First-principles data

Calculations on AlScO3 [P3m1] with MS2 (remark: doubtful: it includes the strain energy of another functional's geometry) yield a formation energy per atom of -3.31 eV/atom.
Calculations on Fe6ZnO8 [Fm-3m] with PBE+U yield a formation energy per atom of -1.39 eV/atom.
With SCAN, we obtain for Re2Pb [I4/mmm] (remark: doubtful: it includes the strain energy of another functional's geometry) a formation energy per atom of 0.64 eV/atom.
With SCAN, we obtain for TiTaAl2 [P4/mmm] (remark: doubtful: it includes the strain energy of another functional's geometry) a formation energy per atom of -0.36 eV/atom.
With SevenNet-0 (machine-learned potential), we obtain for AuCu3-type ThSn3 [Pm-3m] a formation energy per atom of -0.46 eV/atom.
With GGA-PBE, we obtain for a nanosheet of Nb3WS4Se4 (remark: doubtful: it includes the strain energy of another functional's geometry) a formation energy per atom of -0.88 eV/atom.
With DFT-LDA, we obtain for PbPt3S4 [Pmmm] a formation energy per atom of -0.39 eV/atom.
Calculations on RuAl2 [I4/mmm] with GGA-PBEsol yield a formation energy per atom of -0.66 eV/atom.
Calculations on LaCrCo4 [Immm] with GGA-PBE yield a formation energy per atom of 0.11 eV/atom.
Calculations on CdFe4P4S [I4/mmm] with PW91 (remark: doubtful: it includes the strain energy of another functional's geometry) yield a formation energy per atom of 0.21 eV/atom.
Calculations on Sc2ZrGeO7 [Cmc21] with TPSS (remark: doubtful: it includes the strain energy of another functional's geometry) yield a formation energy per atom of -2.87 eV/atom.
With rev-vdW-DF2, we obtain for InPbTe [R-3m] a formation energy per atom of -0.03 eV/atom.